Computed values

formula	space group	case	theory	density of states within about 0.2 eV of the Fermi energy [states/eV per atom]
HfTi₂Al₄	I4/mmm	(101) facet, film thickness 8.3 Å	HISS	0.431